First-principles data

hydroxylated monoclinic HfO₂ (-111) facet with 2.3 terminal OH and 2.3 μ-OH groups per nm², Cl atom (bonded to Ge, and to Hf of the surface) of intact adsorbed GeCl4, surface coverage 0.76 nm⁻² by HSE06 ΔSCF on r2SCAN+rVV10 geometries (remark: its lab check passed, but had no case like this; at best metastable, as a reacted form is lower) => core-level Cl 2p3/2 binding energy (from the vacuum level of the adsorbate-free surface, calibrated to one measured line) 203.79 eV